## Ti5Pb3 intermetallic (space group P63/mcm, no. 193)
rSCAN results
density of states within about 0.4 eV of the Fermi level: 0.959 states/eV per atom

## Au4Ag2Cd3 (space group C2/m)
r²SCAN+D3(BJ) results
volume: 18.2 Å³ per atom

## Hg3Se2Te (space group P31m, no. 157)
PET-OMAD-S (machine-learned potential) results
remark: without LO-TO splitting
highest zone-center phonon: 170 cm⁻¹

## VP4 (vanadium tetraphosphide) (space group C2/c, no. 15), (100) biaxial strain, ε = +1.5%
GGA-PBEsol results
volume: 15.7 Å³ per atom

## Hg2Cd3Se4Te (space group Imm2), -2% biaxial strain in the (100) plane
r²SCAN results
longest distance from Cd to its first shell of neighbours: 2.795 Å
strain normal to the (100) plane: 2.086 %

## Sc5CuSe6S2 (space group R3m, no. 160), (0001) biaxial strain, ε = -1%
CHGNet 0.3.0+D3(BJ) (machine-learned potential) results
volume: 22.4 Å³ per atom

## BiGaWO6 (space group P312)
GGA-PBEsol results
bulk modulus: 145 GPa

## AlBiO3 (space group C2/m)
TASK results
electron effective mass: 0.77 electron masses